Computed values

| Compound | Symmetry | Functional | E_vac − E_VBM [eV] |
|---|---|---|---|
| ordered MgTe0.75Se0.25 (114) surface | P-4m2, tetragonal | r2SCAN+rVV10 | 6.13 |